Formula, Space group, Functional, Remark, Result, lab value
Al₃Ni₂Ca₂, No. 12, DFT-r2SCAN, -, bulk modulus 71 GPa, -
Er₂S₃, No. 62, DFT-r2SCAN, 4f levels left out, calculated band gap 0.93 eV, "Er2S3 (monoclinic, P21/m): band gap = 2.58 eV (single crystal)"
CH5FO4PSc, P212121, r²SCAN+rVV10, -, "electrons per atom (filled shells, Sc 3d) 1.1; band centre from the valence band top (filled shells, Sc 3d) -3.46 eV; electrons per atom (filled shells, H 1s) 0.6; band centre from the valence band top (filled shells, H 1s) -5.48 eV; electrons per atom (filled shells, C 2p) 3.6; band centre from the valence band top (filled shells, C 2p) -3.09 eV", -
Sc8IrZn2, C2/m, DFT-r2SCAN, -, states at the Fermi level 0.61 per eV per atom, -
Ag₂Pd₃Y₂, No. 12, DFT-r2SCAN, -, volume 18.9 Å³ per atom, -
SrSiO₃, No. 19, DFT-r2SCAN, -, formation energy -3.23 eV per atom, SrSiO3 (C2/c): formation enthalpy = -1633.9 kJ/mol (298 K)
AuRhS₂O₈, No. 12, DFT-r2SCAN, -, "electrons per atom (filled shells, O 2p) 4.9; band centre from the valence band top (filled shells, O 2p) -4.88 eV", -
Ba2CaB6O12, R-3, DFT-r2SCAN, -, formation energy -2.92 eV per atom, -
Cr₂Mg₃O₈, No. 20, DFT-HSE06, -, sizes of the largest moments within atomic spheres (Cr) 0.81 μB, -
YScCmSbO₇, No. 74, DFT-r2SCAN, -, electron density of states mass 0.54 m_e; effective density of conduction states at 300 K 9.9e+18 per cm³; distance to the next conduction band of its spin 0.81 eV; hole mass 4.0 m_e; hole density of states mass 11 m_e; effective density of valence states at 300 K 9.7e+20 per cm³, -
Y₄SrBaO₈, No. 26, DFT-r2SCAN, -, nearest neighbours (Y–O) 2.21 Å; nearest neighbours (Sr–O) 2.61 Å; nearest neighbours (Ba–O) 2.71 Å, -
NiMn₂Ge, No. 123, DFT-r2SCAN, -, formation energy -0.23 eV per atom, -
Sn₂GeTe₃, No. 164, r²SCAN+rVV10, -, volume 29.7 Å³ per atom, -
Hf2Ta5Fe6, R-3m, DFT-r2SCAN, -, states at Fermi level with spin-orbit coupling 0.77 per eV per atom; cohesive energy with spin-orbit coupling 6.04 eV/atom, -
AlRuMnV, No. 99, DFT-r2SCAN, -, colour CIELAB (L*) 79; colour CIELAB (a*) 1; colour CIELAB (b*) 3; colour CIELAB (C*) 3, -
SnPdTm, No. 62, DFT-r2SCAN, -, "electrons per atom (filled shells, Tm 5d) 2.0; band centre from the Fermi level (filled shells, Tm 5d) -2.50 eV; electrons per atom (filled shells, Pd 4d) 9.3; band centre from the Fermi level (filled shells, Pd 4d) -3.48 eV; electrons per atom (filled shells, Sn 5s) 1.3; band centre from the Fermi level (filled shells, Sn 5s) -7.96 eV", -